DFT results

When rhombohedral ordered AlP0.5As0.5 [R3m] (uniaxial [0001] strain of +1.5%) is calculated with HSE06@PBE, the computed band gap is 2.04 eV.